Formula; Space group; Method; Electronic dielectric constant; Index of refraction (n); Refractive index anisotropy (Δn); Below-gap reflectance; αel [Å³ per formula unit]
Si2SeS3; Cm; HSE06; 4.02; 2.00; 0.382; 0.112; 18.2
NASICON-type NaTi2(PO4)3; -; HSE06; 3.23; 1.80; 0.011; 0.081; 23.3